Simulation summary

Formula & Space group & Functional & Result \\
\hline
Pd(O$_2$)F$_2$ & P$\bar{1}$, #2 & r2SCAN+rVV10 shifted to the HSE06 gap & refractive index in the long-wavelength limit 2.59; ε$_∞$ 6.73; index of refraction at 589 nm 3.50; long-wavelength Δn 1.289; birefringence at 589 nm 2.740; direct absorption onset at α = 1 μm⁻¹ 2.21 eV \\
K3RuO3 & Cmcm & r2SCAN shifted to the HSE06 gap & refractive index in the long-wavelength limit 1.84; ε$_∞$ 3.39; index of refraction at 589 nm 1.92; long-wavelength Δn 0.102; birefringence at 589 nm 0.135; direct absorption onset at α = 1 μm⁻¹ 2.54 eV \\
SrN2Br2 & C2/m & r2SCAN+rVV10 shifted to the HSE06 gap & refractive index in the long-wavelength limit 1.59; ε$_∞$ 2.52; index of refraction at 589 nm 1.61; long-wavelength Δn 0.067; birefringence at 589 nm 0.069; Abbe number (ν$_d$) 41 \\
orthorhombic GaLiNa2P2 & Cmce, #64 & r2SCAN shifted to the HSE06 gap & refractive index in the long-wavelength limit 2.70; ε$_∞$ 7.28; index of refraction at 589 nm 3.04; long-wavelength Δn 0.155; birefringence at 589 nm 0.266; direct absorption onset at α = 1 μm⁻¹ 2.27 eV \\
LiFeN & Pnma, #62 & r2SCAN shifted to the HSE06 gap & refractive index in the long-wavelength limit 3.63; ε$_∞$ 13.2; index of refraction at 589 nm 3.36; long-wavelength Δn 1.199; birefringence at 589 nm 1.217; direct absorption onset at α = 1 μm⁻¹ 0.86 eV \\
monoclinic BiGaIr2S6 & P2_1/m, #11 & r2SCAN shifted to the HSE06 gap + spin-orbit coupling & refractive index in the long-wavelength limit 3.25; ε$_∞$ 10.6; index of refraction at 589 nm 3.86; long-wavelength Δn 0.334; birefringence at 589 nm 0.360; direct absorption onset at α = 1 μm⁻¹ 1.69 eV \\
K$_2$CeAcO$_4$ & P2/m, #10 & r2SCAN+U shifted to the HSE06 gap & refractive index in the long-wavelength limit 1.82; ε$_∞$ 3.32; index of refraction at 589 nm 1.86; long-wavelength Δn 0.083; birefringence at 589 nm 0.092; Abbe number (ν$_d$) 30 \\
AcBeGeH & P3m1 & r2SCAN shifted to the HSE06 gap & refractive index in the long-wavelength limit 4.00; ε$_∞$ 16.0; index of refraction at 589 nm 4.86; long-wavelength Δn 0.011; birefringence at 589 nm 1.206; direct absorption onset at α = 1 μm⁻¹ 1.61 eV \\
AlMo$_4$Te$_4$Se$_4$ & F$\bar{4}$3m, #216 & r2SCAN shifted to the HSE06 gap & refractive index in the long-wavelength limit 3.44; ε$_∞$ 11.8; index of refraction at 589 nm 3.78; direct absorption onset at α = 1 μm⁻¹ 1.05 eV; theoretical offset of the absorption onset above the band gap 0.18 eV; direct absorption onset at α = 10 μm⁻¹ 1.84 eV \\
PaFeH$_6$ & R$\bar{3}$m, #166 & r2SCAN shifted to the HSE06 gap & refractive index in the long-wavelength limit 2.83; ε$_∞$ 8.01; index of refraction at 589 nm 3.13; long-wavelength Δn 0.021; birefringence at 589 nm 0.087; direct absorption onset at α = 1 μm⁻¹ 2.40 eV \\
Na6O(SO4)2 & Fm-3m & r2SCAN shifted to the HSE06 gap & refractive index in the long-wavelength limit 1.52; ε$_∞$ 2.31; index of refraction at 589 nm 1.53; Abbe number (ν$_d$) 53; direct absorption onset at α = 1 μm⁻¹ 4.75 eV; theoretical offset of the absorption onset above the band gap 0.05 eV \\
MgCdPtO$_4$ & Imma, #74 & r2SCAN shifted to the HSE06 gap & refractive index in the long-wavelength limit 2.17; ε$_∞$ 4.73; index of refraction at 589 nm 2.26; long-wavelength Δn 0.200; birefringence at 589 nm 0.220; direct absorption onset at α = 1 μm⁻¹ 3.38 eV \\
Rb$_2$CeTe$_3$ & C2/m, #12 & r2SCAN+rVV10 shifted to the HSE06 gap & refractive index in the long-wavelength limit 2.60; ε$_∞$ 6.74; index of refraction at 589 nm 2.47; long-wavelength Δn 0.269; birefringence at 589 nm 0.206; direct absorption onset at α = 1 μm⁻¹ 1.56 eV \\
CsNaBi & P-1 & r2SCAN shifted to the HSE06 gap + spin-orbit coupling & refractive index in the long-wavelength limit 3.17; ε$_∞$ 10.1; index of refraction at 589 nm 2.58; long-wavelength Δn 0.399; birefringence at 589 nm 0.763; direct absorption onset at α = 1 μm⁻¹ 0.51 eV \\
Bi$_9$Si$_6$O$_{26}$ & P1, #1 & r2SCAN shifted to the HSE06 gap & refractive index in the long-wavelength limit 2.06; ε$_∞$ 4.26; index of refraction at 589 nm 2.25; long-wavelength Δn 0.148; birefringence at 589 nm 0.357; direct absorption onset at α = 1 μm⁻¹ 2.04 eV \\
Y$_2$PaMoO$_8$ & Cmmm, #65 & r2SCAN shifted to the HSE06 gap & refractive index in the long-wavelength limit 2.10; ε$_∞$ 4.43; index of refraction at 589 nm 2.18; long-wavelength Δn 0.208; birefringence at 589 nm 0.214; direct absorption onset at α = 1 μm⁻¹ 2.84 eV \\